TiAu2 (100) surface in #139, d_slab = 8.5 Å
functional: DFT (PBEsol)
total magnetic moment per atom: 0.18 μB per atom

ordered FeSn0.125Ge0.125Si0.75 in #146
functional: PBE+rVV10L
remark: doubtful: it includes the strain energy of another functional's geometry
formation energy from the elements: -0.33 eV atom⁻¹